First-principles data

r2SCAN + Boltzmann transport with a constant mean free path gives LaNiSi2 (space group Cmcm, No. 63) (r²SCAN geometry, c < a < b setting) (remark: not checked against measurements) a transverse orbital magnetoresistance Δρ/ρ (averaged over three axes, with field times mean free path at 100 T nm) of 2.1 %, a transverse orbital magnetoresistance Δρ/ρ (averaged over three axes, with field times mean free path at 1000 T nm) of 44 %, a longitudinal orbital magnetoresistance Δρ/ρ (averaged over three axes, with field times mean free path at 100 T nm) of 0.95 % and a longitudinal orbital magnetoresistance Δρ/ρ (averaged over three axes, with field times mean free path at 1000 T nm) of 17 %. HSE06 on r2SCAN geometries gives an In atom (bonded to 5 O; 3.52 Å from the defect) at an O vacancy (charge 0; the missing O was bonded to 1 In and 3 Zn; nearest metals In at 1.5 Å, Zn at 1.5 Å, Zn at 2.4 Å, Zn at 2.9 Å and In at 3.5 Å) in In-Ga-Zn oxide (amorphous, 5:1:6 metal atomic ratio) (remark: such values missed their lab check, which had only other elements; a learned potential made the glass; it may ionize in a larger cell) a quadrupole coupling C_Q of ¹¹⁵In of -156 MHz. ωB97M-V//ωB97X-D3(BJ) predicts that gaseous CH3CH2CH2CH2OCO (remark: not checked against measurements) has an adiabatic ionization energy of 6.79 eV. PBE0-D3(BJ)/SMD//B3LYP-D4 with no outer waters gives the aqueous equilibrium [TiCl4(H2O)2] + Cl⁻ ⇌ [TiCl5(H2O)]⁻ + H2O (remark: the same calculation in ωB97M-V/SMD missed its lab check; the method's mean absolute error on like measurements is 8.8 log units) a log10 of the binding constant at 25 °C of 6.5. r2SCAN+rVV10 predicts that the reaction O-H* + HfCp(NMe2)3 → O-Hf(C5H5)(NMe2)2* + HNMe2 (HfCp(NMe2)3 = (cyclopentadienyl)tris(dimethylamido)hafnium) at a full inhibitor layer of ethanol (bound by EtOH + OH* → C2H5O* + H2O; 5.9 per nm²), less one molecule per cell, on amorphous HfO2 surface bearing 6.7 OH groups per nm² (1.19 nm² surface unit cell) (remark: one patch of a glass that a learned potential made) has a reacting H-N distance at the transition state of 1.06 Å, a reacting Hf-O distance at the transition state of 2.70 Å, a reacting O-H distance at the transition state of 1.63 Å and a reacting Hf-N distance at the transition state of 2.27 Å. harmonic transition-state theory on optB88-vdW//rev-vdW-DF2 predicts that the reaction Ru(C2H5)Cp(CO)2* → Ru(C2H5)Cp(CO)* + CO* on Ru(0001) precovered with 10.1 H per nm² (1.59 nm² surface supercell) (remark: the same calculation in rev-vdW-DF2 missed its lab check on clean surfaces' barriers; the search may have missed a lower arrangement of the layer; may be too fast, as any rise to the separated fragments isn't counted) has a log10 of the forward rate constant in s⁻¹ (200 °C) of 10.9, a log10 of the forward rate constant in s⁻¹ (300 °C) of 11.2, a log10 of the forward rate constant in s⁻¹ (400 °C) of 11.4 and a log10 of the reaction probability per collision from the gas (300 °C, if the layer doesn't block it) of 0.0. r2SCAN+rVV10 gives a surface O atom (bonded to Ga and In; accepting an H bond from N; 1.2 Å below the adsorbate-free surface's top heavy atom) beside reacted ZrCp(NMe2)3 (turned into C11H24N3Zr (with H from the slab, on Ga and O)) on amorphous InGaZnO4 bearing 6.9 OH groups per square nanometer (adsorption density 0.86 nm⁻²) (remark: one small patch, and a learned potential made the glass; the surface is metastable, as it has a lower form; other products may be lower) a bond length O-Ga of 1.80 Å, a bond length O-In of 2.07 Å and a hydrogen-bond length from H to its acceptor (accepted from N) of 1.59 Å. ωB97M-V without VV10//ωB97X-D3(BJ) gives gaseous AlHF (name: fluorohydridoaluminium) a dipole moment of 1.74 D. r2SCAN with HSE06 band edges predicts that arsenic substituting for zirconium in ordered Hf0.5Zr0.5O2 (space group P-1, No. 2) (ordered structure, atoms exchanged with the bulk elements) (remark: not checked against measurements) has a formation energy with Fermi level in mid gap of 8.28 eV and a most stable charge with Fermi level in mid gap of -1 e. r2SCAN-D4//PBE0-D3(BJ) gives the gas-phase reaction Hf(tBu)(NMe2)3 → HfH(NMe2)3 + Me2C=CH2 (remark: not checked against measurements) an activation enthalpy at 298 K (one step) of 129.7 kJ/mol. ωB97M-V//ωB97X-D3(BJ) gives the reaction IrO(OH)2(g) + e⁻ → Ir(OH)2⁺(g) + O(g) + 2e⁻ (remark: not checked against measurements; includes a large, rough spin-orbit shift) a thermochemical threshold energy at 0 K of 13.23 eV. scalar-relativistic PBE0 predicts that an isolated pair of neutral Cu atoms (lowest electronic state found, relative to the separate atoms) (remark: not checked against measurements) has an interaction energy (0.6 Å apart) of 686.5 eV, an interaction energy (0.7 Å apart) of 407.0 eV, an interaction energy (0.8 Å apart) of 244.1 eV, an interaction energy (0.9 Å apart) of 145.8 eV, an interaction energy (1 Å apart) of 88.60 eV and an interaction energy (1.1 Å apart) of 54.52 eV. PBEsol gives the band of the symmetric C-H stretch of CH3 bonded to Si (3 modes per cell) at the reacting site after the step O-H* + SiMe3(NMe2) → O-SiMe3* + HNMe2 on Ge(100)-2×1 saturated with one OH and one H per dimer (OH groups aligned on one side of the row) (1.3 nm² supercell) (remark: not checked against measurements; the product may have lower forms; rough, from few k-points) an infrared intensity (per cell, summed over both in-plane directions) of 13 km/mol. ωB97M-V//ωB97X-D3(BJ) predicts that removal of one neutral hydrogen atom from gaseous SnHBr2⁻ to leave SnBr2⁻ (remark: not checked against measurements) has a dissociation energy at 0 K of 2.68 eV. r2SCAN + T-matrix and Boltzmann transport gives gallium substituting for silicon in beta-silicon carbide (q = -1, defect density 1×10²⁰ cm⁻³, without phonon-carrier scattering) (remark: this method missed its lab check on dopants that give free carriers; the defect's scattering is probably a little low; may not be converged in the phonon mesh) a reduction of the lattice thermal conductivity at 300 K of 50 % and an added thermal resistivity at 300 K of 1.9 m K/kW. harmonic transition-state theory on r2SCAN+rVV10//rev-vdW-DF2 predicts that the reaction HCl* + O* → OH* + Cl* on Si-terminated C54-TiSi2(111) (remark: the same calculation in rev-vdW-DF2 missed its lab check on barriers; a lower minimum lies just before the saddle) has a log10 of the forward rate constant in s⁻¹ (200 °C, per site at unit coverages) of 12.3, a log10 of the forward rate constant in s⁻¹ (300 °C, per site at unit coverages) of 12.1 and a log10 of the forward rate constant in s⁻¹ (400 °C, per site at unit coverages) of 12.0. RPBE-D3//r2SCAN+rVV10 gives GaCl3 adsorbed on silicon (100)-(2×1) terminated with one Cl per dimer atom (molecular adsorbate, areal density 0.85 nm⁻²) (remark: not checked against measurements; counts from the monomer, though the vapour can be largely dimers) an adsorption energy (negative if bound) of -0.28 eV. r2SCAN gives a Ga atom (bonded to 4 O; 3.77 Å from the defect) at an O vacancy holding two H (charge +2; as one H on metal and a hydroxyl; the missing O was bonded to 2 In and 1 Zn; nearest metals In at 1.9 Å, Zn at 2.3 Å, In at 2.6 Å, Ga at 2.9 Å and Ga at 3.3 Å) in In-Ga-Zn oxide (amorphous, 3:2:1 metal atomic ratio) (remark: such values missed their lab check; a learned potential made the glass) a quadrupole coupling C_Q of ⁷¹Ga of -15.6 MHz and a field-gradient asymmetry η of 0.13. PBE0-D3(BJ)/SMD//B3LYP-D4 gives the aqueous cleavage of the Si-O bond of Si(OSi(OH)3)(OH)2-OSi(OH)3 (a cluster model of SiO2) by water (associative reaction in pure water with 3 more waters included explicitly) (remark: this method missed its lab check) a Gibbs energy barrier at 25 °C (largest rise from the reactants or any minimum reached first) of 85.7 kJ/mol and a log10 of the Eyring rate per bond in s⁻¹ (25 °C, in pure water) of -2.2. PBE0-D3(BJ) gives the gas-phase reaction CH3N(CH3)CH2CH2NCH2 → CH3N(CH3)CHCH2 + CH2NH (remark: not checked against measurements) a reaction enthalpy at 298 K of 61.3 kJ/mol and a reaction entropy at 298 K and 1 bar of 175 J/(mol K). r2SCAN predicts that an O atom (bonded to 4 In; 3.00 Å from the defect) at an O vacancy (charge 0; the missing O was bonded to 3 In; nearest metals In at 1.4 Å, In at 2.1 Å, In at 2.2 Å, In at 3.2 Å and In at 3.6 Å) in In-Ga-Zn oxide (amorphous, 10:1:1 metal atomic ratio) (remark: not checked against measurements; a learned potential made the glass; with the core hole its sign may differ) has an initial-state O 1s binding-energy shift (relative to its element's mean in the defect-free film) of 0.09 eV and an initial-state O 1s binding-energy shift (relative to the same atom without the defect) of 0.04 eV. BEEF-vdW on rev-vdW-DF2 geometries predicts that an ordered monolayer of the phosphonic acid C2H7O3P (R-PO(OH)2 → RPO3H* + H*, R = ethyl, H* on a surface anion) on clean (111) facet of Cu2O (remark: not checked against measurements; a non-stoichiometric surface may be more stable; a small difference, which magnifies errors; at one density or more, not every molecule is bonded to the surface; at one density or more, protons moved, so the layer isn't quite the equation's product; at one density or more, includes a rearrangement of the surface) has a reaction energy per added molecule (on going from 3.23 to 4.84 per nm², negative if favourable) of -0.7 eV. r2SCAN+rVV10 predicts that fluorinated rutile SnO2(110), with 4.7 terminal F and 4.7 bridging F per nm² (remark: a thin slab's edges, which may be those of its other face) has a valence band maximum relative to the vacuum level of -9.93 eV and a conduction band minimum relative to the vacuum level of -7.77 eV. r2SCAN+rVV10 gives GaN(10-10) (initially clean) + 4.1 HCl(ads) per nm² (surface unit cell of 0.99 nm²) a mean Bader charge before the modification (surface Ga bonded to 1 Cl of the added atoms) of 1.55 e, a mean Bader charge after the modification (surface Ga bonded to 1 Cl of the added atoms) of 1.68 e, a mean length of the intact back bonds to N before the modification (surface Ga bonded to 1 Cl of the added atoms) of 1.867 Å and a mean length of the intact back bonds to N after the modification (surface Ga bonded to 1 Cl of the added atoms) of 1.939 Å. transition-state theory on r2SCAN+rVV10 predicts that the reaction C2H3O2* + H2 → AcOH + H* at a full inhibitor layer of acetic acid (bound by AcOH + OH* → C2H3O2* + H2O; 5.4 per nm²) on amorphous Al2O3 surface bearing 7.2 OH groups per nm² (surface cell area 1.11 nm², p = 10 Pa) (remark: this method missed its lab check on layers' densities and losses; one patch of a glass that a learned potential made; the reference surface relaxed to a lower form; the slab has a lower form) has a log10 of the reaction probability per collision (250 °C) of -16.9. RPBE on r2SCAN geometries gives the recoil ejection of F from the surface of initially bare TiN(100), then modified (N replaced by 3 F: 1.4 per nm²) (momentum imparted along the outward normal to the topmost atom, F, held to the surface by 1 F-Ti bond, 0.71 nm² surface cell at 0 K) (remark: not checked against measurements) a frozen-atom removal energy (to take neutral F far away with every atom frozen) of 5.73 eV. HSE06 on r2SCAN+rVV10 geometries predicts that an O vacancy at the 180° domain wall on (010) in polar orthorhombic (Pca2₁) Hf0.5Zr0.5O2 (with the tetragonal pattern reversed and the polar layers in register, which is locally Pbca, cations ordered in planes that alternate along c, charge +2, defect at (0.25, 0.75, 0.25) of the non-polar parent's cell, 3-fold O site, one defect per 53 Å² of wall) (remark: not checked against measurements; uncorrected for its images' field, which can attract the wall) has a binding energy to the wall (positive if they attract) of -0.002 eV and a size of its energy difference between the two domains of 0.000 eV. ωB97M-V//r2SCAN+rVV10 predicts that the reaction N-SiCl3* + N2H4 → N-SiCl2(NHNH2)* + HCl (co-reactant's ligand exchange; following N-H* + SiCl4 → N-SiCl3* + HCl; the grafted Si is bonded to one NH of the surface) on β-Si3N4(0001) terminated with 6.0 NH2 and 6.0 NH groups per nm² (surface cell area 1.50 nm²) (remark: not checked against measurements) has an adsorption energy before reaction (negative if bound) of -0.60 eV and a reaction energy (from the separated reactants to the separated products, at the best site found) of 0.11 eV. rev-vdW-DF2 predicts that cyclo[CH2CH2CH2CH2CH2CH2CHCH] adsorbed on Rh(211) (remark: this method missed its lab check on binding energies) has a harmonic free energy of adsorption at 10 Pa (200 °C) of -0.74 eV, a harmonic free energy of adsorption at 10 Pa (300 °C) of -0.46 eV and a harmonic free energy of adsorption at 10 Pa (400 °C) of -0.18 eV. ωB97X-D3(BJ) predicts that gaseous VH⁻ (quartet, anion of: vanadium monohydride) has a Hirshfeld charge on the V atom of -0.72 e, a Hirshfeld charge on the H atom of -0.28 e, a Hirshfeld spin population on the V atom of 3.01 and a Hirshfeld spin population on the H atom of -0.01. r2SCAN predicts that an O atom (bonded to 3 In and 1 Ga; 3.75 Å from the defect) at interstitial H (charge -1; as a hydroxyl; nearest metals Zn at 2.5 Å, Zn at 2.5 Å, Zn at 2.5 Å, Ga at 3.2 Å and Ga at 3.2 Å) in In-Ga-Zn oxide (amorphous, 1:2:1 metal atomic ratio) (remark: such values missed their lab check; a learned potential made the glass; metals trap two of the electrons, and in HSE06 such forms are almost never as stable as charge +1; includes a lasting rearrangement of the glass) has a quadrupole coupling C_Q of ¹⁷O of -3.29 MHz and a field-gradient asymmetry η of 0.61. r2SCAN ΔSCF on r2SCAN+rVV10 geometries predicts that a surface O atom (bonded to H and Si, and to Mo of the adsorbate; 0.1 Å below the adsorbate-free surface's top heavy atom) beside intact adsorbed MoO2Cl2 on Si0.5Ge0.5(100) slab with one Si-bound OH and one Ge-bound H per dimer, alternating between the two sides of the row (adsorption density 0.82 nm⁻²) (remark: its lab check passed, but had no case like this; one random arrangement of the alloy; at best metastable, as a reacted form is lower) has a core-level O 1s binding energy (from the vacuum level of the adsorbate-free surface, calibrated to one measured line) of 537.27 eV.